First-principles data

amorphous InGaZnO<sub>4</sub>, O atom (neighbours Ga at 1.89 Å (which has 6 O), In at 2.11 Å (5 O), In at 2.26 Å (4 O); 2.88 Å from the defect) at an O vacancy (charge 0; the missing O was bonded to 2 In and 1 Ga; nearest metals Ga at 1.7 Å, In at 1.9 Å, In at 2.7 Å, In at 3.5 Å and In at 3.6 Å) by LAK with a full core hole on r²SCAN geometries (remark: such values missed their lab check; a learned potential made the glass) => O K-edge absorption onset shift relative to the same atom without the defect -0.59 eV, centre-of-gravity shift of the O K-edge absorption spectrum with respect to the same atom in the defect-free cell 0.08 eV
a-In–Ga–Zn–O with cation ratio In:Ga:Zn = 1:1:4, O atom (neighbours Zn at 1.93 Å (which has 2 O), Zn at 2.05 Å (4 O), In at 2.14 Å (5 O), In at 2.15 Å (5 O); 3.14 Å from the defect) at an O vacancy (charge 0; the missing O was bonded to 1 In and 3 Zn; nearest metals Zn at 1.5 Å, Zn at 1.7 Å, Zn at 1.8 Å, In at 2.3 Å and Zn at 3.3 Å) by r²SCAN with a full core hole (remark: such values missed their lab check; a learned potential made the glass) => O K-edge absorption onset shift relative to the same atom without the defect 0.21 eV, centre-of-gravity shift of the O K-edge absorption spectrum with respect to the same atom in the defect-free cell 0.13 eV
a-In–Ga–Zn–O with cation ratio In:Ga:Zn = 4:1:1, O atom (neighbours Ga at 1.91 Å (which has 4 O), Zn at 2.04 Å (4 O), In at 2.14 Å (5 O), In at 2.21 Å (6 O); 3.8 Å from the defect) at an O vacancy (charge +2; the missing O was bonded to 2 In, 1 Ga and 1 Zn; nearest metals Ga at 2.3 Å, In at 2.3 Å, In at 2.5 Å, Zn at 2.7 Å and In at 3.6 Å) by r²SCAN with a full core hole (remark: such values missed their lab check; a learned potential made the glass; includes a lasting rearrangement of the glass) => O K-edge absorption onset shift relative to the same atom without the defect 0.40 eV, centre-of-gravity shift of the O K-edge absorption spectrum with respect to the same atom in the defect-free cell -0.05 eV
a-In–Ga–Zn–O with cation ratio In:Ga:Zn = 2:1:2, O atom (neighbours Ga at 1.88 Å (which has 4 O), Zn at 2.07 Å (4 O), In at 2.25 Å (6 O), In at 2.37 Å (5 O); 2.31 Å from the defect) at an O vacancy (charge +2; the missing O was bonded to 2 In and 1 Zn; nearest metals In at 2.1 Å, In at 2.4 Å, Zn at 2.7 Å, Ga at 3.1 Å and Zn at 3.4 Å) by r²SCAN with half a core hole (remark: such values missed their lab check; a learned potential made the glass) => O K-edge absorption onset shift relative to the same atom without the defect -1.78 eV, centre-of-gravity shift of the O K-edge absorption spectrum with respect to the same atom in the defect-free cell -0.58 eV
a-In–Ga–Zn–O with cation ratio In:Ga:Zn = 4:2:3, O atom (of a hydroxyl; neighbours Ga at 1.93 Å (which has 4 O), In at 2.28 Å (6 O); H at 1.010 Å; 1.01 Å from the defect) at interstitial H (charge +1; as a hydroxyl; nearest metals Ga at 2.4 Å, In at 2.7 Å, Ga at 2.8 Å, In at 2.8 Å and In at 2.8 Å) by LAK with a full core hole on r²SCAN geometries (remark: such values missed their lab check; a learned potential made the glass) => O K-edge absorption onset shift relative to the same atom without the defect 1.88 eV, centre-of-gravity shift of the O K-edge absorption spectrum with respect to the same atom in the defect-free cell 1.47 eV
a-In–Ga–Zn–O with cation ratio In:Ga:Zn = 3:1:2, O atom (of a hydroxyl; neighbours Zn at 2.07 Å (which has 4 O), In at 2.12 Å (5 O); H at 0.981 Å; 0.98 Å from the defect) at interstitial H (charge +1; as a hydroxyl; nearest metals Zn at 2.4 Å, In at 2.7 Å, In at 2.7 Å, In at 2.7 Å and Ga at 3.4 Å) by r²SCAN with half a core hole (remark: such values missed their lab check; a learned potential made the glass) => O K-edge absorption onset shift relative to the same atom without the defect 2.40 eV, centre-of-gravity shift of the O K-edge absorption spectrum with respect to the same atom in the defect-free cell 1.73 eV
a-In–Ga–Zn–O with cation ratio In:Ga:Zn = 3:1:1, O atom (of a hydroxyl; neighbours Ga at 2.04 Å (which has 5 O), In at 2.28 Å (5 O), In at 2.34 Å (6 O); H at 0.979 Å; 0.98 Å from the defect) at interstitial H (charge +1; as a hydroxyl; nearest metals Ga at 2.5 Å, Zn at 2.6 Å, In at 2.7 Å, In at 2.9 Å and In at 3.1 Å) by r²SCAN with half a core hole (remark: such values missed their lab check; a learned potential made the glass) => O K-edge absorption onset shift relative to the same atom without the defect 1.99 eV, centre-of-gravity shift of the O K-edge absorption spectrum with respect to the same atom in the defect-free cell 1.23 eV
a-In–Ga–Zn–O with cation ratio In:Ga:Zn = 10:1:1, O atom (neighbours Zn at 2.02 Å (which has 5 O), In at 2.12 Å (5 O), In at 2.19 Å (6 O), In at 2.23 Å (6 O); 2.54 Å from the defect) at an O vacancy (charge 0; the missing O was bonded to 4 In; nearest metals In at 1.7 Å, In at 2.3 Å, In at 2.6 Å, In at 2.7 Å and Ga at 3.4 Å) by r²SCAN with half a core hole (remark: such values missed their lab check; a learned potential made the glass; it may ionize in a larger cell) => O K-edge absorption onset shift relative to the same atom without the defect -0.48 eV, centre-of-gravity shift of the O K-edge absorption spectrum with respect to the same atom in the defect-free cell -0.41 eV
amorphous In-Ga-Zn oxide (In:Ga:Zn = 5:1:6), O atom (neighbours In at 2.05 Å (which has 5 O), In at 2.15 Å (5 O), In at 2.31 Å (6 O), In at 2.54 Å (6 O); 2.59 Å from the defect) at an O vacancy (charge +2; the missing O was bonded to 3 In and 1 Zn; nearest metals In at 2.4 Å, In at 2.5 Å, Zn at 2.7 Å, In at 2.9 Å and Zn at 3.1 Å) by r²SCAN with half a core hole (remark: such values missed their lab check; a learned potential made the glass) => O K-edge absorption onset shift relative to the same atom without the defect -1.03 eV, centre-of-gravity shift of the O K-edge absorption spectrum with respect to the same atom in the defect-free cell -0.22 eV
amorphous In-Zn oxide (In:Zn = 1:3), O atom (of a hydroxyl; neighbours Zn at 1.96 Å (which has 4 O), Zn at 2.10 Å (5 O), Zn at 2.13 Å (4 O); H at 0.981 Å; 0.98 Å from the defect) at interstitial H (charge +1; as a hydroxyl; nearest metals Zn at 2.5 Å, Zn at 2.5 Å, Zn at 2.6 Å, Zn at 2.6 Å and Zn at 2.6 Å) by r²SCAN with half a core hole (remark: such values missed their lab check; a learned potential made the glass; includes a lasting rearrangement of the glass) => O K-edge absorption onset shift relative to the same atom without the defect 2.25 eV, centre-of-gravity shift of the O K-edge absorption spectrum with respect to the same atom in the defect-free cell 1.37 eV
a-In–Ga–Zn–O with cation ratio In:Ga:Zn = 2:1:1, O atom (neighbours Ga at 1.84 Å (which has 4 O), Zn at 1.92 Å (4 O), In at 2.17 Å (6 O), In at 2.59 Å (5 O); 2.63 Å from the defect) at an O vacancy (charge 0; the missing O was bonded to 2 In and 1 Ga; nearest metals In at 1.6 Å, In at 1.8 Å, In at 2.7 Å, Ga at 2.8 Å and Ga at 3.4 Å) by LAK with a full core hole on r²SCAN geometries (remark: such values missed their lab check; a learned potential made the glass) => O K-edge absorption onset shift relative to the same atom without the defect -0.10 eV, centre-of-gravity shift of the O K-edge absorption spectrum with respect to the same atom in the defect-free cell -0.20 eV
a-In–Ga–Zn–O with cation ratio In:Ga:Zn = 1:2:1, O atom (of a hydroxyl; neighbours Ga at 1.87 Å (which has 4 O), In at 2.13 Å (5 O); H at 1.001 Å; 1.0 Å from the defect) at interstitial H (charge +1; as a hydroxyl; nearest metals In at 2.5 Å, Ga at 2.5 Å, In at 2.6 Å, Ga at 3.0 Å and Ga at 3.0 Å) by r²SCAN with half a core hole (remark: such values missed their lab check; a learned potential made the glass; includes a lasting rearrangement of the glass) => O K-edge absorption onset shift relative to the same atom without the defect 1.31 eV, centre-of-gravity shift of the O K-edge absorption spectrum with respect to the same atom in the defect-free cell 1.41 eV